With r2SCAN, we obtain for orthorhombic Pt₃GeSi [Cmcm] (-1% biaxial strain in the (001) plane) a mean in-plane stress, positive in tension of -1.961 GPa. Calculations on rhombohedral FeCr₃O₆ [R3] (-1% biaxial strain in the (0001) plane) with PBE yield a mean in-plane stress, positive in tension of -2.737 GPa. Calculations on trigonal Ga₅BAs₆ [P3m1] (+1.5% biaxial strain in the (10-10) plane) with PBEsol yield a mean in-plane stress, positive in tension of 2.215 GPa. With PBE, we obtain for GeSiN2O [Cm] (+3% biaxial strain in the (001) plane) a mean in-plane stress, positive in tension of 8.405 GPa. Calculations on rhombohedral ordered Ge₂.₅Si₀.₅N₄ [R3̄m] (+2.25% biaxial strain in the (11-20) plane) with PBE yield a mean in-plane stress, positive in tension of 11.49 GPa. With PBEsol, we obtain for Ni2GaSb [Pmn21] (+3.6% biaxial strain in the (001) plane) (remark: doubtful) a mean in-plane stress, positive in tension of 2.847 GPa. With r2SCAN+rVV10, we obtain for tetragonal Pb₃Na [P4/mmm] (-2.25% biaxial strain in the (110) plane) a mean in-plane stress, positive in tension of -1.170 GPa. With SCAN, we obtain for tetragonal TiPbO₃ (+1% biaxial strain in the (001) plane) (remark: doubtful: it relaxed to a cell whose proportions differ from the given one's by over 8%) a mean in-plane stress, positive in tension of 0.405 GPa. With PBE+D3(BJ), we obtain for monoclinic Ga₆SeS₅ [Cm] (+3% biaxial strain in the (100) plane, other dimensions held) a mean in-plane stress, positive in tension of 2.544 GPa. With PBE, we obtain for rhombohedral ordered W₀.₇₅Mo₀.₂₅O₃ [R3̄] (+2% biaxial strain in the (11-20) plane, other dimensions held) a mean in-plane stress, positive in tension of 9.524 GPa. Calculations on monoclinic Cu₅Ni [C2/m] (+2% biaxial strain in the (001) plane, other dimensions held) with PBEsol (remark: doubtful) yield a mean in-plane stress, positive in tension of 7.595 GPa. With PBEsol, we obtain for monoclinic ordered Ge₀.₅Si₂.₅N₄ [Pm] (+2.4% biaxial strain in the (010) plane) a mean in-plane stress, positive in tension of 11.86 GPa.